Computed values

Calculations on tetragonal Au2GeMoO6 (#81) with DFT (r2SCAN) yield a volume of 13.9 Å^3/atom.
With r2SCAN+rVV10, we obtain for orthorhombic Ag5S3 (#38) an E_form of -0.08 eV atom⁻¹.
Calculations on half-Heusler LiMgP (#216) with DFT (r2SCAN) yield a shear modulus of 47 GPa and a Young's modulus of 110 GPa.
With hybrid DFT (HSE06), we obtain for trigonal CsCaCl3F18 (#143) a theoretical band gap Eg of 4.65 eV.
Calculations on trigonal CoGeMo2Se6 (#164) with r2SCAN+rVV10 yield an E_form of -0.41 eV atom⁻¹.
Calculations on Ni6Zn5Al (P2/m) with DFT (r2SCAN) yield a bulk modulus of 171 GPa.
Calculations on Y2Co(SO4)2(TeO3)2 (P-1) with r2SCAN+U yield a volume of 13.6 Å^3/atom.
With r2SCAN+U, we obtain for ZrTiO3 (Cc) a volume of 12.1 Å^3/atom.
Calculations on LiNiB (P21/c) with DFT (r2SCAN) yield a magnetic moment per atom of 0.00 Bohr magnetons per atom.
Calculations on hexagonal Cr2WN3 (#194) with DFT (r2SCAN) yield a maximum local magnetic moment of 2.36 μ_B, a saturation magnetization of 0.00 T, a magnitude of the spin polarisation of the Fermi-level density of states of 0.00 % and a min(E_non-FM) − EFM of -137 meV per magnetic atom.
Calculations on cubic V3Co2Si (#227) with DFT (r2SCAN) yield a magnetic moment per atom of 0.67 Bohr magnetons per atom.
Calculations on cubic Nb3Mo (#225) with DFT (r2SCAN) yield a volume of 17.3 Å^3/atom.
With DFT (r2SCAN), we obtain for trigonal MnTi2F9 (#164) a bulk modulus of 91 GPa.
Calculations on orthorhombic Lu2ZrO5 (#63) with DFT (r2SCAN) yield a magnetic moment per atom of 0.00 Bohr magnetons per atom.
With r2SCANh, we obtain for β-cobalt(II) sulfate a magnetic moment per atom of 0.00 Bohr magnetons per atom.
Calculations on hexagonal LiFe3Co3AsP3 (#187) with DFT (r2SCAN) yield a crystal density of 6.53 g/cm^3, an E_hull (compound itself excluded from the hull) of 84 meV atom⁻¹, a cohesive energy of 4.27 eV atom⁻¹ and a DOS at EF of 0.25 per eV per atom.
With DFT (r2SCAN), we obtain for tetragonal KCo2Ge2 (#139) a crystal density of 5.18 g/cm^3, an E_hull (compound itself excluded from the hull) of 166 meV atom⁻¹, a cohesive energy of 3.60 eV atom⁻¹ and a DOS at EF of 0.61 per eV per atom.
Calculations on orthorhombic Mn2VI6 (#58) with hybrid DFT (HSE06) yield a HSE06-calculated average altermagnetic (AM) splitting of opposite-spin bands of 0.038 eV.
Calculations on triclinic NaCa2Nb4S14 (#2) (spin-unpolarized) with DFT (r2SCAN) yield a crystal density of 3.24 g/cm^3, a cohesive energy of 4.62 eV atom⁻¹ and a DOS at EF of 0.546 per eV per atom.
With r2SCAN+rVV10, we obtain for trigonal CsTl2Fe3O6 (#150) a bulk modulus of 66 GPa.
With DFT (r2SCAN), we obtain for TmSc3O6 (R3) an E_form of -3.88 eV atom⁻¹.
With DFT (r2SCAN), we obtain for monoclinic AgPt2S3 (#12) a crystal density of 8.72 g/cm^3 and an E_hull (compound itself excluded from the hull) of 18 meV atom⁻¹.
With PBEsol+DMFT at 600 K with a fixed double counting, we obtain for rhombohedral Fe3Co2Al3 (#160) a percentage of magnetic-ion-derived states at the poorer edge of the DMFT gap Eg, reported as 0 if Eg is zero or set by a wide band of 0.00 % and a DMFT lasting moment m averaged over the Fe sites of 1.09 μ_B.
With r2SCAN+U, we obtain for monoclinic Ta2W2O9 (#12) a magnetic moment per atom of 0.00 Bohr magnetons per atom.